DFT results

Within r2SCAN meta-GGA, vanadium diffusing interstitially in titanium diboride in No. 191 (remark: not checked against measurements) is found to have a migration barrier (within the (001) plane) of 0.80 eV and a migration barrier (in all three dimensions) of 2.65 eV. Within RPBE on r2SCAN geometries, Sn diffusing interstitially in molybdenum monocarbide in No. 187 (remark: not checked against measurements) is found to have a migration barrier (within the (001) plane) of 3.00 eV, a upper bound on the migration barrier (in all three dimensions) of 4.16 eV and a solution energy at the highest saddle (against bulk Sn) of 14.28 eV. Vacancy-assisted Cr migration in zirconium in No. 194 (substituting for Zr, as a complex with a vacant Zr site) was studied in r2SCAN meta-GGA (remark: not checked against measurements), where its migration barrier (within the (001) plane) equals 0.81 eV, its upper bound on the migration barrier (in all three dimensions) equals 0.85 eV, its top of the highest hop in which the guest moves (above the lowest guest-vacancy pair) equals 0.81 eV and its solute-vacancy binding energy (positive if they attract) equals 0.04 eV. Within r2SCAN meta-GGA, diffusion of the pair of substitutional Cl and a vacancy on Al sites along the Σ5 (310)[001] symmetric tilt grain boundary in L12 Al3Sc (remark: not checked against measurements) is found to have a migration barrier (along [001]) of 1.56 eV. Within PBEsol on r2SCAN geometries, Fe migration by the vacancy mechanism in HfN in Fm-3m (on N's site, paired with a vacancy of N) (remark: not checked against measurements; activation energies built on it missed their lab check) is found to have a migration barrier (in all three dimensions) of 2.71 eV and a top of the highest hop in which the guest moves (above the lowest guest-vacancy pair) of 2.33 eV. Within optB86b-vdW on r2SCAN geometries, Ga migration by the interstitial mechanism in TaN in P-6m2 (remark: not checked against measurements) is found to have a migration barrier (within the (001) plane) of 2.56 eV, a upper bound on the migration barrier (in all three dimensions) of 4.18 eV, a solution energy at the highest saddle (against bulk Ga) of 12.86 eV, an energy of the true interstitial above the lowest form, where it takes a host atom's site of 0.99 eV and a migration barrier as a true interstitial, never resting on a host atom's site of 1.85 eV. Within PBEsol on r2SCAN geometries, vacancy-assisted Ir migration in Al3Ni2 in No. 164 (substituting for Ni, as a complex with a vacant Ni site) (remark: not checked against measurements; activation energies built on it missed their lab check) is found to have a migration barrier (within the (001) plane) of 3.05 eV, a upper bound on the migration barrier (in all three dimensions) of 3.13 eV and a top of the highest hop in which the guest moves (above the lowest guest-vacancy pair) of 3.13 eV. Within r2SCAN meta-GGA, Br migration by the interstitial mechanism in wurtzite ZnO in P63mc (path: the lowest for long-range travel, charge -1) (remark: not checked against measurements) is found to have a migration barrier of 0.81 eV.